DFT results

Q: What does DFT-PBEsol give for PSbSc<sub>2</sub>Ti<sub>2</sub> (#107)?
A: The average volume per atom is 18.2 Å³/atom.